Simulation summary

Compound; Space group; Case; Method; Remark; Result
amorphous SiO2 surface with 1.4 free OH/nm²; -; "etch step (*O)2SiF2 + HF(g) + NH3(g) → (*O)SiF3 + *OH + NH3(g) (HF breaking the Si-O back bond, with NH3 as the proton's relay; once the site has reacted with 1 HF), fourfold-coordinated Si, initially 1.58/1.58 Å from its F neighbors and 1.59/1.60 Å from its O neighbors, 1.60 Å bond dissociates, 1.45 nm² simulation cell"; rev-vdW-DF2//r2SCAN+rVV10; "not checked against measurements; one patch of a glass that a learned potential made; one site of one small amorphous model; the surface is metastable, as it has a lower form"; "reaction energy ΔEr (free reactants → free products) -0.32 eV; energy of reaction for the most favourable site examined, with reactants and products at infinite separation -0.57 eV; ΔE_rxn from isolated reactants to adsorbed products (before desorption) -1.01 eV"
rutile stannic oxide; -; P dopant on an O site, total magnetization (μB): 1 for q = +4, 0 for q = +3; HSE06 + one-dimensional multiphonon theory; "it has rearranged away from the named sites; one charge is never the lowest (negative U); the same atoms are lower as another defect; an unsure charge correction; from an extrapolated curve; near or past the s-wave limit, so it only shows fast capture; such values missed their lab check badly, and real capture can be far faster"; "direct non-radiative multiphonon capture cross-section for electrons at room temperature, defect initially in charge state +4 3.3e-12 cm²; direct non-radiative multiphonon capture cross-section for electrons at 150 K, defect initially in charge state +4 6.7e-12 cm²; direct non-radiative multiphonon capture cross-section for electrons at 450 K, defect initially in charge state +4 2.1e-12 cm²; electron capture coefficient Cn at room temperature by direct multiphonon capture, initial charge state +4 8.1e-05 cm³/s; thermal activation energy of σn near 300 K, electron capture at q = +4 -0.03 eV"
2H-tungsten(IV) selenide; -; W-site vacancy, M_tot = 2 μ_B at q = 0, M_tot = 3 μ_B at q = -1, metastable state at q = 0; HSE; the spin is unsure; "acceptor ionization energy (0/-) 0.41 eV; Ec − ε(0/-) 1.02 eV"
the reaction ZrI2* → ZrI* + I* on Al-terminated D023-ZrAl3(110); -; -; harmonic transition-state theory on r2SCAN+rVV10//rev-vdW-DF2; the same calculation in rev-vdW-DF2 missed its lab check on barriers; "log10 of the forward rate constant in s⁻¹ at 200 °C 4.6; log10 of the forward rate constant in s⁻¹ at 300 °C 5.9; log10 of the forward rate constant in s⁻¹ at 400 °C 6.8; lg(k_rev/s⁻¹) at 300 °C, site-normalised, unit coverages 7.2"
amorphous Si2N2O with 1.7 NH2, 3.4 OH and 3.4 NH per nm²; -; etch step (*NH)2(*O)Si(OH) + HF(g) + NH3(g) → (*NH)2(*O)SiF + H2O(g) + NH3(g) (HF replacing OH, with NH3 as the proton's relay), at the Si that starts bonded to O at 1.62, O at 1.66, N at 1.70 and N at 1.73 Å, whose 1.62 Å bond breaks, 1.18 nm² cell; RPBE//r2SCAN+rVV10; "r2SCAN+rVV10 missed its lab check on barriers; a higher saddle may lie on the way; its edge-sharing tetrahedra may be unusually reactive; one patch of a glass that a learned potential made; one site of one small amorphous model; the saddle covers only a later part of the step; the saddle covers only part of the step; the surface is metastable, as it has a lower form"; energy barrier for the back reaction from the adsorbed product complex 0.84 eV
Al/Ir-terminated IrAl(110) with one Al atom 4.4 Å below the surface replaced by Sc; -; -; rev-vdW-DF2; -; "perpendicular height of scandium measured from the outermost atoms of the clean surface -4.35 Å; deviation of the scandium atom from the regular lattice position 0.04 Å; shortest Sc–Ir distance 2.63 Å; shortest Sc–Al distance 2.98 Å; net Bader charge of Sc 1.46 e; maximum displacement of the host atoms 0.12 Å"
hexagonal Ti2AlC; #194; In dopant on a C site; RPBE on r2SCAN geometries; not checked against measurements; defect formation energy of dissolved In, carbon chemical potential from diamond, In from its bulk 7.72 eV
4H-SiC:In (P63mc, 0.781% of Si sites, [In] = 3.8×10²⁰ cm⁻³); -; ordered neutral h-site dopants, 4 C neighbors, undoped-host lattice (r2SCAN), site sym. 3m, w/o SOC; LAK on r2SCAN geometries; "not checked against measurements; another form is close in energy, and other methods may prefer it; its carriers are neither clearly free nor bound"; "ΔE_CBM (doped minus undoped, host cores aligned) 0.021 eV; unfolded weight at the conduction band edge Ec 99 %; In contribution to the conduction band minimum 0.5 %; conduction band edge spin splitting (minority minus majority) 0.001 eV"
amorphous In-Ga-Zn oxide (In:Ga:Zn = 10:1:1); -; "O atom (bonded to 4 In; 3.62 Å from the defect) at an O vacancy holding one H (charge +1; as H on metal; the missing O was bonded to 3 In and 1 Ga; nearest metals Ga at 1.9 Å, In at 2.3 Å, In at 2.5 Å, In at 2.8 Å and In at 3.5 Å)"; r²SCAN; "not checked against measurements; a learned potential made the glass; without the cell's charged background, about 0.2 eV higher per unit of positive charge; with the core hole its sign may differ"; "initial-state chemical shift of the O 1s binding energy from its mean in the defect-free film 0.39 eV; initial-state ΔBE(O 1s) vs. the same atom without the defect 0.07 eV"
amorphous In-Ga-Zn oxide (In:Ga:Zn = 2:3:1); -; "In atom (bonded to 6 O; 2.33 Å from the defect) at an O vacancy with one H 5.5 Å away (charge +1; as H on metal; the missing O was bonded to 1 In and 2 Ga; the metals nearest to the vacant site are Ga at 1.8 Å, Ga at 2.1 Å, In at 2.3 Å, Ga at 2.8 Å and Ga at 3.3 Å)"; r²SCAN; "such values missed their lab check, which had only other elements; a learned potential made the glass; the sign means little, as η is near 1"; "C_Q (e²qQ/h) of ¹¹⁵In -254 MHz; asymmetry parameter of the nuclear quadrupole interaction 0.97"
Fe_Hf defect in a free-standing 1T-HfSe2 monolayer; -; -; r2SCAN+rVV10; such values missed their lab check; "ε(-/2-) − Ev 1.12 eV; Ec − ε(-/2-) -0.17 eV; Fermi-level position of the -1/-2 charge-state transition, with the vacuum level as zero -4.78 eV"
amorphous Ga-Zn oxide (Ga:Zn = 1:2); -; O atom (bonded to 3 Zn at 1.88 to 1.93 Å), defect-free, quenched sample 4; HSE06 on r2SCAN geometries; "such values missed their lab check; a learned potential made the glass"; ¹⁷O quadrupolar coupling constant C_Q 5.32 MHz
gaseous RhCp(C2Me2); -; name: (2-butyne)(cyclopentadienyl)rhodium; binary-encounter-Bethe (BEB) theory on G0W0 levels//ωB97X-D3(BJ); not checked against measurements; "electron-impact ionisation rate coefficient for Maxwellian electrons at kT = 2 eV 1.8e-15 m³/s; electron-impact ionisation rate coefficient for Maxwellian electrons at kT = 3 eV 1.1e-14 m³/s; electron-impact ionisation rate coefficient for Maxwellian electrons at kT = 5 eV 5.5e-14 m³/s; electron-impact ionisation rate coefficient for Maxwellian electrons at kT = 10 eV 2.4e-13 m³/s"
monoclinic cobalt monogermanide; -; -; LAK; not checked against measurements; "Sharvin conductance per unit area through the (001) plane 0.429 ×10¹⁵ S/m²; Sharvin conductance per unit area through the (100) plane 0.319 ×10¹⁵ S/m²; Sharvin conductance per unit area through the (010) plane 0.943 ×10¹⁵ S/m²; Sharvin conductance per unit area through the (110) plane 0.903 ×10¹⁵ S/m²; Sharvin conductance per unit area through the (101) plane 0.419 ×10¹⁵ S/m²; Sharvin conductance per unit area through the (011) plane 0.831 ×10¹⁵ S/m²"
the reaction RuOF4* + Al* → RuOF3* + AlF* on Ru(0001) precovered with 13.8 Al per nm²; -; 1.02 nm² cell; r2SCAN+rVV10//rev-vdW-DF2; "the same calculation in rev-vdW-DF2 missed its lab check on clean surfaces' barriers; an adsorbed state may be short-lived; it may split as it lands; the surface itself rearranges; the barrier may be too high, as the path starts above the reactants' lowest state; the barrier may be too low, as DFT didn't follow the whole path"; Ea relative to separately adsorbed reactants 2.10 eV
zinc-blende AlAs; F-43m; Si on Al's site next to a vacancy of As, in its lowest form at each charge; HSE; "the pair may not be bound; not checked against measurements"; "minimum principal component of the elastic dipole tensor, charge state +2, Fermi level at the valence band maximum (positive for expansion) -0.2 eV; P2 (principal elastic dipole components ordered P1 ≤ P2 ≤ P3, positive = expansive), q = +2, EF = E_VBM -0.2 eV; elastic dipole tensor, max. principal value (q = +2, EF at VBM, > 0 for expansion) 0.4 eV"
cubic CdS (cadmium(II) sulfide); #216; shear plane (111), shear direction [1-10], remaining stresses zero; r²SCAN; -; "elastic strain energy per atom at a shear strain of 1.4% 0.2 meV atom⁻¹; elastic strain energy per atom at a shear strain of 3.5% 1.1 meV atom⁻¹; elastic strain energy per atom at a shear strain of 7% 4.5 meV atom⁻¹; elastic strain energy per atom at a shear strain of 10.5% 10.0 meV atom⁻¹; elastic strain energy per atom at a shear strain of 14% 17.4 meV atom⁻¹; elastic strain energy per atom at a shear strain of 17.5% 26.5 meV atom⁻¹"
amorphous GaZnO_x (Ga/Zn = 2/1); -; "Zn atom (bonded to 4 O; to 3 O without the defect; 2.30 Å from the defect) at interstitial H (charge -1; as a hydroxyl; nearest metals Zn at 2.3 Å, Ga at 2.5 Å, Ga at 3.1 Å, Zn at 3.4 Å and Ga at 3.4 Å)"; r²SCAN; "not checked against measurements; a learned potential made the glass; metals trap two of the electrons; without the cell's charged background, about 0.2 eV higher per unit of positive charge; with the core hole its sign may differ"; "initial-state chemical shift of the Zn 1s binding energy from its mean in the defect-free film -0.48 eV; initial-state ΔBE(Zn 1s) vs. the same atom without the defect -0.82 eV"
single Zn adatom at a close-packed step of Ir(100); -; -; GGA-PBEsol; the same calculation in r2SCAN+rVV10 missed its lab check on metal adatoms; adsorption energy at the step foot, relative to the free atom (negative = bound) -3.082 eV
gas-phase ligand-exchange reaction TaH2(CH3O)3 + AlH3 → TaH3(CH3O)2 + AlH2(CH3O); -; -; ωB97X-D3(BJ); -; "Ta-H bond length in the first product (bond formed by the reaction) 1.77 Å; Mayer bond order of the new Ta-H bond in the first product 0.97; Hirshfeld charge of Ta in the first product 0.59 e; new Al–O bond length in the second product 1.69 Å; Al-O Mayer BO (bond formed, product 2) 1.17; Hirshfeld charge of the aluminum atom in the second product 0.56 e"
(0001) slab in vacuum with 7 cation layers cleaved from bulk wurtzite GaN (space group P6_3mc); -; 2×2 cell, 3 OH⁻ on the positive face and 3 H⁺ on the negative face, 1 In substituting Ga per 35 Å² cell, dopants in the outermost cation layer of the negative face; one-shot HSE06 on r2SCAN+rVV10 orbitals and geometries; the same calculation in r2SCAN+rVV10 missed its lab check; In dopant segregation energy referenced to the mid-film position, negative for favorable segregation 0.007 eV per In
SiH3SiH2SiH2 adsorbed on Si-terminated tetragonal MoSi2(112) precovered with 8.1 Cl per nm²; -; 1.24 nm² cell; optB88-vdW//rev-vdW-DF2; "the same calculation in rev-vdW-DF2 missed its lab check on clean surfaces; the surface itself rearranges; the layer rearranges into a higher form than its reference, and a lower one may exist; the layer has a lower arrangement that the search missed; may include a further rebuilding of the surface"; "E_f (vs. SiH4(g), H2(g)) 0.21 eV; adsorption energy penalty vs. the clean surface (positive = weaker binding) 1.27 eV"
heavily Te-doped GaAlAs2 (P-4m2) with 3.12% substitution on the As sublattice (6.8×10²⁰ cm⁻³); -; long-range-ordered alloy, regularly spaced neutral dopants, constrained to the pristine r2SCAN cell, no SO coupling; TASK on r2SCAN geometries; the same calculation in HSE06 missed its lab check; "optical effective mass for the same electron doping modeled by a rigid Fermi-level shift in the undoped host 0.337 mₑ; unscreened plasma energy Ep for an equal density of conduction electrons in the frozen band structure of the undoped crystal 1.67 eV"
bare (110)-oriented molybdenum surface; -; "Br atom (in BrSi; bonded to Si) of reacted SiBr4 (split into BrSi (on Mo) and 3 × Br (on Mo)), coverage 0.89 × 10¹⁴ cm⁻²"; r2SCAN+rVV10; other products may be lower; "d(Br–Si) 2.23 Å; perpendicular height above the outermost heavy atom of the adsorbate-free substrate 4.0 Å"